- reduced-density amorphous InGaZnO₄ (ρ = 4.75 g cm⁻³), Zn atom (bonded to 4 O; 3.10 Å from the defect) at interstitial H (charge -1; as H on metal; nearest metals Ga at 1.6 Å, In at 2.9 Å, Zn at 2.9 Å, In at 3.1 Å and Zn at 3.1 Å): HSE06 on r²SCAN geometries (remark: such values missed their lab check; a learned potential made the glass; the structure isn't a minimum in HSE06; usually not the lowest form at this charge; includes a lasting rearrangement of the glass) ⁶⁷Zn quadrupole coupling constant (C_Q) 18.5 MHz